formula & case & method & remark & metal/oxide valence band offset, EF − EV(oxide) [eV] \\
\hline
TaN(001)/a-HfO2/TaN(001) stack & int. 2 & HSE06 & one small model of the interface; this method failed its lab check on electron barriers & 4.45 \\